[GGA-PBEsol] SiGe3 [P3m1], (11-20) surface, 8.0 Å film, hydrogen-capped: ionisation energy = 4.6 eV